Calculated properties

| compound | system | theory | d(Mg–O) for the 2 closest O atoms [Å] | stretching force constant between magnesium and each of its 2 nearest oxygen atoms [eV/Å²] | distance from Mg to each of its 3rd to 6th closest O neighbors [Å] | radial force constant per pair for the 3rd to 6th shortest Mg–O distances [eV/Å²] |
|---|---|---|---|---|---|---|
| tetragonal rutile tin dioxide | Mg interstitial defect (Mg_i), q = +2 | HSE06 | 1.89 | 10.2 | 2.13 | 1.0 |